WMo2C3 (P-6m2), (11-20) surface, 7.2 Å film
functional: DFT (LDA)
work function φ: 4.7 eV

tetragonal Ge5SiN8 (I-4), neutral N-site vacancy (next to 2 Ge and 1 Si), 28-atom supercell
functional: DFT-PBEsol
average displacement of first-nearest-neighbor atoms away from the defect site: -0.060 Å
greatest distance moved by any host atom: 0.190 Å

monoclinic CaBrCl (calcium bromide chloride) (P2/m)
functional: DFT-PBEsol
isotropically averaged refractive index n(λ → ∞): 1.751

monoclinic YSc3InN5 (Cm), neutral Sc-site vacancy (site 3 of 3), 30-atom supercell
functional: SCAN
remark: doubtful: the moment doesn't fit the electron count, so bands are partly filled on this k-mesh
M_tot per cell: 2.276 μB
largest local magnetic moment (spin contribution): 0.333 μB